DFT results

Ni₂AlZr₂N₅ (nickel aluminum zirconium nitride) in Pm; DFT-r2SCAN (remark: the magnetic order is undecided); largest atomic moment 0.86 μB; magnetisation 0.11 T; size of the spin polarisation at Fermi level 57 %; lead of parallel spins over the best other order 0.0 meV per magnetic atom
MgZn2Se3 in Cmc21; DFT-r2SCAN; bulk modulus 59 GPa
InGaGe2Te in Imma, (112) surface; r2SCAN+rVV10; work function 4.67 eV
Bi3Os3O11 in Pn-3; DFT-PBEsol (remark: the magnetic order is undecided); magnetic moment 0.03 μB/atom